Computed values

diamond cubic elemental silicon, pair made of a carbon interstitial defect and a nitrogen interstitial defect (C$_\text{i}$–N$_\text{i}$), charge 0, spin 1/2, about Cs symmetry, nucleus: Si with 4 Si at 2.32 to 2.36 Å, 3.36 Å from the atom with the most spin, mean of 2 alike by DD-PBE0 on HSE06 geometries (remark: the isotropic part lacks core polarization) => isotropic ²⁹Si hyperfine parameter A$_{iso}$ -52.8 MHz, axial component b of the ²⁹Si hyperfine tensor (A∥ = a + 2b) -5.14 MHz
4H-SiC (P63mc), C on Si's site next to interstitial H, 4H polytype, charge 0, spin 1/2, on the hexagonal site of Si, about Cs symmetry, nucleus: Si with 4 C at 1.88 to 1.94 Å, 3.05 Å from the atom with the most spin, mean of 2 alike by r2SCAN on HSE06 geometries (remark: the isotropic part lacks core polarization) => isotropic ²⁹Si hyperfine parameter A$_{iso}$ -24.3 MHz, axial component b of the ²⁹Si hyperfine tensor (A∥ = a + 2b) -1.73 MHz
hafnium(IV) silicate (HfSiO$_4$) (I4$_1$/amd), silicon vacancy (V$_\text{Si}$), charge -3, spin 1/2, about Cs symmetry, nucleus: Si with 4 O at 1.62 to 1.63 Å, 3.73 Å from the atom with the most spin by PBEsol on HSE06 geometries (remark: this charge is never the stable one; the isotropic part lacks core polarization) => isotropic ²⁹Si hyperfine parameter A$_{iso}$ -28.9 MHz, axial component b of the ²⁹Si hyperfine tensor (A∥ = a + 2b) -3.17 MHz
alpha-quartz SiO2 (P3221), N on O's site next to N on O's site, charge +1, spin 1/2, about C1 symmetry, nucleus: Si with 3 O at 1.58 to 1.61 Å and 1 N at 1.81 Å, 1.81 Å from the atom with the most spin by r2SCAN on HSE06 geometries (remark: the isotropic part lacks core polarization) => isotropic ²⁹Si hyperfine parameter A$_{iso}$ 14.6 MHz, axial component b of the ²⁹Si hyperfine tensor (A∥ = a + 2b) -0.64 MHz